Simulation summary

Compound	Case	Functional	Remark	Result
reaction Ru(cyclo[C(C(CH3)2)CHCHC(CH3)CHCH])(tmm)* → Ru(tmm)* + cyclo[C(C(CH3)2)CHCHC(CH3)CHCH]* on Ru(0001)	tmm: trimethylenemethane	optB88-vdW//rev-vdW-DF2	this method puts whole depositions too far uphill	ΔE_rxn (species adsorbed separately) -0.39 eV
one adsorbed Ti atom on the bare (100) surface of TiC	unreacted with the surface	r2SCAN+rVV10	this method missed its lab check	atomic binding energy to the surface, referenced to the atom in vacuum (positive if bound) 3.78 eV